Ta3W2Mo2P7 in P3m1, Mn substituting for W (site 1 of 2), 1 in 6 / DFT-r2SCAN / density of states within about 0.4 eV of the Fermi energy 0.352 states/eV per atom
Ba2Pd6SnP in #166 / DFT-PBEsol (remark: doubtful: the average over energy may be far from the value at the Fermi level itself, and can even change the other way) / density of states within about 0.4 eV of the Fermi energy 0.399 states/eV per atom
IrPt3Ge4 in #6, neutral germanium vacancy (VGe) (next to 2 Ge, 1 Ir and 5 Pt), periodic cell with 32 atoms / DFT-HSE06 / density of states within about 0.4 eV of the Fermi energy 0.197 states/eV per atom
Nb6PtB7 in #15, far configuration / DFT-HSE06 / density of states within about 0.4 eV of the Fermi energy 0.263 states/eV per atom
WMo2VS8 in #156 / r2SCAN+D3(BJ) / density of states within about 0.4 eV of the Fermi energy 0.103 states/eV per atom / spin polarisation in the vicinity of the Fermi level -49.54 % / largest on-site spin moment 0.947 μ_B
filled skutterudite YRu4P12, substitutional antimony on the phosphorus site (SbP), 1 of 24 replaced / BEEF-vdW (remark: doubtful: the average over energy may be far from the value at the Fermi level itself, and can even change the other way) / density of states within about 0.4 eV of the Fermi energy 0.175 states/eV per atom
La9Ru4In5 in #139, substitutional magnesium on the indium site (MgIn) (8-fold site), 1 of 10 replaced / DFT-r2SCAN / density of states within about 0.4 eV of the Fermi energy 0.743 states/eV per atom
Sr5Ga2Sn in #69, neutral strontium vacancy (VSr) (8-fold site), periodic cell with 32 atoms / DFT-PBEsol / density of states within about 0.4 eV of the Fermi energy 0.782 states/eV per atom
Ti2RuZn in P4/mmm, Al substituting for Zn, 1 in 8 / DFT-HSE06 / density of states within about 0.4 eV of the Fermi energy 0.318 states/eV per atom
PtNi2Cu3Al6 in I4mm / WC / density of states within about 0.4 eV of the Fermi energy 0.270 states/eV per atom
Sr3Ag3Zn8 in C2/m, Ga substituting for Zn (5-fold site), 1 in 16 / DFT-HSE06 / density of states within about 0.4 eV of the Fermi energy 0.390 states/eV per atom
MgRhSb in #216 / TM / density of states within about 0.4 eV of the Fermi energy 0.582 states/eV per atom